At the HSE06 level, the (100) surface of Ti5PtZn2 in I4/mmm (5.7 Å film) shows a calculated band gap of 0.00 eV.